Calculated properties

At the r2SCAN+rVV10 level, RuRhInSn [F-43m] shows a formation energy of -0.3 eV per atom. According to rMS-RPBEl, Ti2IrB2 [P4/mbm] has a density of states within about 0.2 eV of the Fermi level of 0.435 states/eV per atom. At the PET-MAD-S 1.6 (machine-learned potential) level, Ta2Nb [I4/mmm] shows an elastic constant C44 of 34.58 GPa, a Poisson's ratio (Hill average) of 0.396, a longitudinal speed of sound in a polycrystal of 3.422 km/s, a transverse speed of sound in a polycrystal of 1.419 km/s and an elastic Debye temperature of 181.7 K. According to LDA, BaCoSiO6 [P312] (remark: not the ground state; doubtful) has a formation energy of -2.2 eV per atom. At the PBEsol level, V6RhPd [Pm-3] (remark: without LO-TO splitting) shows a highest zone-center phonon frequency of 292 cm⁻¹. According to HSE06, RbBiSeTe [R3m] has a calculated smallest direct gap of 1.933 eV. According to HSE06, TaAg2In [P4mm] has a calculated band gap of 0.0 eV. According to r2SCAN, BaIn2AgZn [I4mm] (lattice fixed to that of BaMg2AgZn) has a mean distance to the nearest neighbour of 2.941 Å and a mean distance from the In site to its 4 nearest neighbours of 2.887 Å. According to r2SCAN, TaNb3V4Al4 [Pmm2] (+1% biaxial strain in the (001) plane) has a longest distance from Al to its first shell of neighbours of 3.032 Å and a strain normal to the (001) plane of -0.810 %. At the PBEsol level, MgAl2O4 [Cmcm] (+2.25% uniaxial deformation along [100], cell otherwise fixed) shows a calculated band gap of 4.9 eV. At the PBEsol level, CaLaAsTe [R3m] shows a formation energy of -1.5 eV per atom. At the PET-OMAD-S (machine-learned potential) level, ordered Ti2Si0.5Sn0.5 [C2/m] (remark: without LO-TO splitting) shows a highest zone-center phonon frequency of 312 cm⁻¹. According to SevenNet-0 (machine-learned potential), Al2ZnGeO6 [R3] has a lowest optical phonon at the zone centre (negative if imaginary) of 123.5 cm⁻¹. According to r2SCAN, ScAgCuCd [F-43m] (lattice fixed to that of ScAgCuIn) has a lowest optical phonon at the zone centre (negative if imaginary) of 94.28 cm⁻¹. According to rVV10, BiSbAlS4Br [Cm] has a formation energy of -0.8 eV per atom. At the AM05 level, Ti3Ta3Al2C4 [P3m1] shows a density of states within about 0.4 eV of the Fermi level of 0.313 states/eV per atom.